compound & symmetry & method & result \\
\hline
K$_{2}$MnI$_{2}$Br$_{2}$ & C2/m & DFT-HSE06 & size of the largest magnetic moment inside any manganese atomic sphere 4.50 μ_B \\
Cu(NH$_{3}$)$_{5}$F$_{2}$·NH$_{3}$ & P2$_{1}$ & DFT-HSE06 & size of the largest magnetic moment inside any copper atomic sphere 0.71 μ_B \\
BaCo3V2O8(OH)2 & R-3m & DFT-HSE06 & size of the largest magnetic moment inside any cobalt atomic sphere 2.56 μ_B \\
Hf$_{3}$TiN$_{4}$ & Pm$\bar{3}$m & DFT-HSE06 & size of the largest magnetic moment inside any titanium atomic sphere 0.68 μ_B \\